First-principles data

## InIrBa2 (space group Cm, No. 8)
r2SCAN+rVV10 results
plasma frequency ω_p: 2.66 eV
RMS Fermi velocity: 3.54 ×10⁵ m/s
electrical resistivity times electron MFP: 27.5 ×10⁻¹⁶ Ω m²
plasma frequency along the direction where it is lowest: 2.17 eV
ω_p,max: 3.16 eV
electrical resistivity times electron mean free path (ρ·λ) for transport along the best axis: 20.9 ×10⁻¹⁶ Ω m²

## NaTl2PuF6 (space group C2/m)
r2SCAN results
effective hole mass along a direction tilted 22° from the normal to the a–b plane: 18 m_0
[10−1] hole mass: 24 m_0
b-axis hole effective mass: 29 m_0

## C6H6CuN5 (space group Pmmn)
r2SCAN+rVV10 results
E_f: 0.1 eV/atom

## Hf4N5 (space group I4/m)
r2SCAN results
g(E_F): 0.16 per eV per atom

## NbHfCe2N5 (space group Cmc2_1, No. 36)
HSE06 results
calculated band gap: 0.7 eV

## CrN4H10S2O8 (space group P-1, No. 2)
r2SCAN+rVV10 results
average QTAIM charge of Cr: 1.51 e
average QTAIM charge of N: -0.81 e
average QTAIM charge of H: 0.50 e
average QTAIM charge of S: 4.05 e
average QTAIM charge of O: -1.43 e

## MnLaSrSbO6 (space group Pc, No. 7)
r2SCAN+U results
B/G: 2.22
compressional wave velocity: 6.04 km s⁻¹
shear-wave speed c_s: 3.20 km s⁻¹
mean sound velocity v_m: 3.58 km s⁻¹
Θ_D: 450 K
minimum phonon thermal conductivity: 1.2 W/(m K)

## AlAu2La8 (space group Imm2, No. 44)
r2SCAN results
g(E_F): 0.97 per eV per atom

## Cu4Mg2Sr3 (space group C2/m, No. 12)
r2SCAN results
unscreened Drude plasma frequency ħω_p: 4.10 eV
lowest bare plasma energy over all polarisations: 2.74 eV
lowest bulk plasmon energy: 8.14 eV
negative of the ratio of the real to the imaginary part of the permittivity at 633 nm: 1.3
fraction of incident sunlight absorbed by an opaque specimen: 28 %
fraction of daylight transmitted by a 10-nm-thick film: 46 %

## KSbSeS (space group P-1)
r2SCAN+rVV10 results
E_f: -0.8 eV/atom

## VCrSr2O6 (space group Fm-3m, No. 225)
HSE06 results
magnitude of the largest Cr magnetic moment within atomic spheres: 2.34 μ_B

## Au3Nd3Sb4 (space group I-43d, No. 220)
r2SCAN+rVV10 results
remark: 4f levels left out
band gap pressure coefficient: -2.6 meV/GPa
calculated volume deformation potential of the band gap a_V: 0.23 eV
calculated V(∂E_g^dir/∂V): -1.44 eV
K: 87.0 GPa